Calculated properties

When CsMg2(BF4)5 (R3m) is calculated with r²SCAN, the density ρ is 2.71 g/cc, the energy relative to competing phases is 36 meV per atom and the atomisation energy per atom is 5.13 eV atom⁻¹.

When wolframite-type MgWO4 (P2/c) is calculated with r²SCAN, the density ρ is 6.89 g/cc, the energy relative to competing phases is -99 meV per atom and the atomisation energy per atom is 6.16 eV atom⁻¹. Experiment gives it a density of 6.89 g/cm³.

When CaV2O6 (I4/mmm) is calculated with r2SCAN+rVV10, the density ρ is 3.61 g/cc, the energy relative to competing phases is 132 meV per atom and the atomisation energy per atom is 5.96 eV atom⁻¹.

We ran r2SCAN+U on CaFe15InSi15O48 (P1) and found that its density ρ is 4.08 g/cc and its energy relative to competing phases is 25 meV per atom.

We ran r2SCAN+rVV10 on Ca2Hf3N5 (R-3m) and found that its density ρ is 9.07 g/cc, its energy relative to competing phases is -2 meV per atom, its atomisation energy per atom is 6.80 eV atom⁻¹ and its DOS at the Fermi level is 0.13 per eV per atom.

When Pd5Cu2Ga (Pbam) is calculated with r²SCAN, the density ρ is 10.85 g/cc, the energy relative to competing phases is 5 meV per atom, the atomisation energy per atom is 4.22 eV atom⁻¹ and the DOS at the Fermi level is 0.25 per eV per atom.

When La2GaN2 (P4/nmm) is calculated with r²SCAN, the density ρ is 6.82 g/cc, the energy relative to competing phases is 60 meV per atom, the atomisation energy per atom is 5.32 eV atom⁻¹ and the DOS at the Fermi level is 0.25 per eV per atom.

We ran vdW-DF-cx on Nb9Se16 (P-3m1) and found that its density ρ is 6.73 g/cc, its energy relative to competing phases is -3 meV per atom and its DOS at the Fermi level is 0.46 per eV per atom.

When Ba3SrCa2Mo2O12 (P-4m2) is calculated with HSE, the density ρ is 5.52 g/cc and the energy relative to competing phases is 18 meV per atom.

We ran r²SCAN on K15CuSi16O16N16 (P1) and found that its density ρ is 3.07 g/cc, its energy relative to competing phases is 41 meV per atom and its atomisation energy per atom is 5.15 eV atom⁻¹.

When RhVO4 (I41md) is calculated with r2SCAN+U, the density ρ is 5.95 g/cc and the energy relative to competing phases is 20 meV per atom.

We ran r²SCAN on Gd8AgGa7O24 (P21/c) and found that its density ρ is 8.08 g/cc, its energy relative to competing phases is 56 meV per atom and its atomisation energy per atom is 5.86 eV atom⁻¹.